* tetragonal Li2SrGeS4 (No. 121), Ga(Ge), under +0.8% of biaxial strain in the (001) plane, 1 in 4: DFT-LDA a 6.505 Å, c lattice constant 7.477 Å, average distance from the impurity site to the 4 nearest atoms 2.265 Å, volume change per atom -0.476 %